r2SCAN+rVV10 run on Al2CuPd in P4/mmm, No. 123, neutral V_Cu, 32-atom cell finished: density of states within about 0.4 eV of the Fermi level = 0.205 states/eV per atom